First-principles data

AlCl₃ on Al/Rh-terminated RhAl(110) in the presence of preadsorbed chlorine (5.9 × 10¹⁴ atoms/cm²), 1.01 nm² cell; r²SCAN+rVV10//rev-vdW-DF2 (remark: the same calculation in rev-vdW-DF2 missed its lab check on clean surfaces; an adsorbed state may be short-lived; it may split as it lands); change in adsorption energy from the clean surface (positive if weaker) 1.00 eV
SiH3SiH2SiH2 adsorbed on Si-terminated TaSi2(10-12) precovered with 7.9 CH3O per nm², 1.53 nm² cell; r²SCAN+rVV10//rev-vdW-DF2 (remark: the same calculation in rev-vdW-DF2 missed its lab check on clean surfaces; the surface itself rearranges; the layer rearranges into a lower form than its reference; an adsorbed state may be short-lived; the layer has a lower arrangement that the search missed; the search may have missed a lower arrangement of the layer; may include a further rebuilding of the surface); change in adsorption energy from the clean surface (positive if weaker) 1.53 eV
(CH₃)₂NNH₂ adsorbed on the Ru(0001) surface with 2.5 preadsorbed acetylacetonate ligands per nm², 1.59 nm² cell, acac: acetylacetonate; rev-vdW-DF2 (remark: this method missed its lab check on clean surfaces; the clean surface's cell may differ in width); change in adsorption energy from the clean surface (positive if weaker) 0.78 eV
SiHCl3 adsorbed on Si-terminated MnP-type RhSi(011) (axes b < a < c) precovered with 3.8 PF3 per nm², 1.58 nm² cell; RPBE//rev-vdW-DF2 (remark: the same calculation in rev-vdW-DF2 missed its lab check on clean surfaces; it binds differently on the clean surface); change in adsorption energy from the clean surface (positive if weaker) 0.07 eV
CH₂CH₂OH on (111)-oriented rhodium with a preadsorbed MeCp density of 1.9 × 10¹⁴ cm⁻², 1.57 nm² cell; r²SCAN+rVV10//rev-vdW-DF2 (remark: the same calculation in rev-vdW-DF2 missed its lab check on clean surfaces; the slab's lower magnetic state isn't used; the clean surface's cell may differ in width); change in adsorption energy from the clean surface (positive if weaker) 0.18 eV
IrCl₃ adsorbed on Ir(111) already carrying 7.8 NH adsorbates per square nanometre, 1.03 nm² cell; r²SCAN+rVV10//rev-vdW-DF2 (remark: the same calculation in rev-vdW-DF2 missed its lab check on clean surfaces; the layer rearranges into a higher form than its reference, and a lower one may exist; an adsorbed state may be short-lived; it may split as it lands; the layer has a lower arrangement that the search missed); change in adsorption energy from the clean surface (positive if weaker) 0.49 eV
SiH(CH₃)₃ adsorbed on Cl-precovered Mo(110) with 8.0 Cl atoms per nm², 1.12 nm² cell; optB88-vdW//rev-vdW-DF2 (remark: the same calculation in rev-vdW-DF2 missed its lab check on clean surfaces; an adsorbed state may be short-lived; it may split as it lands); change in adsorption energy from the clean surface (positive if weaker) -0.01 eV
atomic Cl adsorbed on Co/Si-terminated CoSi(100) precovered with 3.2 Me-amd per nm², 1.56 nm² cell, Me-amd: N,N'-dimethylacetamidinate; rev-vdW-DF2 (remark: this method missed its lab check on clean surfaces; the layer rearranges into a lower form than its reference; the clean surface's cell may differ in width); change in adsorption energy from the clean surface (positive if weaker) -0.18 eV